DFT results

## CoMgO2 in #11
r2SCAN+U results
Mg–O nearest-neighbor distance: 2.08 Å
Co–O nearest-neighbor distance: 2.12 Å

## Ga9Pd2Ho3 in #71
r2SCAN meta-GGA results
Ga–Ga nearest-neighbor distance: 2.49 Å
Pd–Ga nearest-neighbor distance: 2.58 Å
Ho–Pd nearest-neighbor distance: 3.03 Å
Ho–Ga nearest-neighbor distance: 3.05 Å

## Pd2Y3Ge3 in #63
r2SCAN meta-GGA results
Pd–Ge nearest-neighbor distance: 2.52 Å
Y–Ge nearest-neighbor distance: 3.03 Å

## NbZr3Sc2N6 in #12
r2SCAN meta-GGA results
Zr–N nearest-neighbor distance: 2.23 Å
Sc–N nearest-neighbor distance: 2.24 Å
Nb–N nearest-neighbor distance: 2.26 Å

## ScKRb2I6 in #225
r2SCAN+rVV10 results
Sc–I nearest-neighbor distance: 2.86 Å
K–I nearest-neighbor distance: 3.25 Å
Rb–I nearest-neighbor distance: 4.32 Å

## Cs2PoCl6 in #225
r2SCAN+rVV10 results
Po–Cl nearest-neighbor distance: 2.61 Å
Cs–Cl nearest-neighbor distance: 3.70 Å

## AuPdTi2 in #123
r2SCAN meta-GGA results
Ti–Au nearest-neighbor distance: 2.83 Å
Ti–Pd nearest-neighbor distance: 2.83 Å

## Sn2Au2Ca in #129
r2SCAN meta-GGA results
Au–Sn nearest-neighbor distance: 2.63 Å
Ca–Sn nearest-neighbor distance: 3.45 Å

## InPd2Sb in #187
r2SCAN meta-GGA results
Pd–Sb nearest-neighbor distance: 2.73 Å
Pd–In nearest-neighbor distance: 2.75 Å

## CuLa2Ca in #63
r2SCAN meta-GGA results
La–Cu nearest-neighbor distance: 2.88 Å
Ca–Cu nearest-neighbor distance: 3.08 Å

## In5NaBr6 in #12
r2SCAN+rVV10 results
Na–Br nearest-neighbor distance: 2.86 Å
In–Br nearest-neighbor distance: 3.04 Å

## NpCr2Rb2S6 in #12
r2SCAN meta-GGA results
Cr–S nearest-neighbor distance: 2.45 Å
Np–S nearest-neighbor distance: 2.68 Å
Rb–S nearest-neighbor distance: 3.25 Å

## CoZr2 in #71
r2SCAN meta-GGA results
Zr–Co nearest-neighbor distance: 2.47 Å

## SnPd6Y12 in #204
r2SCAN meta-GGA results
Y–Pd nearest-neighbor distance: 2.69 Å
Y–Sn nearest-neighbor distance: 3.50 Å

## LaY2Fe9 in R-3m
r2SCAN meta-GGA results
Fe–Fe nearest-neighbor distance: 2.52 Å
Y–Fe nearest-neighbor distance: 3.00 Å
La–Fe nearest-neighbor distance: 3.02 Å

## ScCoF5 in #15
r2SCAN+U results
Co–F nearest-neighbor distance: 1.95 Å
Sc–F nearest-neighbor distance: 1.98 Å

## PuCu2Ra2S5 in #12
r2SCAN+rVV10 results
Cu–S nearest-neighbor distance: 2.30 Å
Pu–S nearest-neighbor distance: 2.68 Å
Ra–S nearest-neighbor distance: 3.14 Å

## Sn4Zn3PtBa2 in #115
r2SCAN meta-GGA results
Pt–Sn nearest-neighbor distance: 2.73 Å
Zn–Sn nearest-neighbor distance: 2.73 Å
Ba–Pt nearest-neighbor distance: 3.58 Å

## Fe6MgY12 in #204
r2SCAN meta-GGA results
Fe–Fe nearest-neighbor distance: 2.19 Å
Y–Fe nearest-neighbor distance: 2.78 Å
Y–Mg nearest-neighbor distance: 3.52 Å

## IrTlIO6 in #149
r2SCAN meta-GGA results
I–O nearest-neighbor distance: 1.94 Å
Ir–O nearest-neighbor distance: 1.99 Å
Tl–O nearest-neighbor distance: 2.82 Å

## AlLa3 in #221
r2SCAN meta-GGA results
La–Al nearest-neighbor distance: 3.53 Å
La–La nearest-neighbor distance: 3.53 Å

## AlGa6Sc in #123
r2SCAN meta-GGA results
Ga–Al nearest-neighbor distance: 2.82 Å
Ga–Ga nearest-neighbor distance: 2.85 Å
Sc–Ga nearest-neighbor distance: 2.92 Å

## CdCuTl2F6 in #139
r2SCAN meta-GGA results
Cu–F nearest-neighbor distance: 1.92 Å
Cd–F nearest-neighbor distance: 2.17 Å
Tl–F nearest-neighbor distance: 2.94 Å

## TaS2BrCl in #2
r2SCAN+rVV10 results
S–S nearest-neighbor distance: 2.03 Å
Ta–S nearest-neighbor distance: 2.47 Å
Ta–Cl nearest-neighbor distance: 2.56 Å
Ta–Br nearest-neighbor distance: 2.72 Å